Computed values

- ordered LaSe0.8S0.2 (100) surface (I4/mmm), 8.5 Å film: r²SCAN mean nearest-neighbour (NN) spacing 2.962 Å, z_max − z_min of the slab's atomic positions 6.697 Å, minimum nearest-neighbour distance 2.836 Å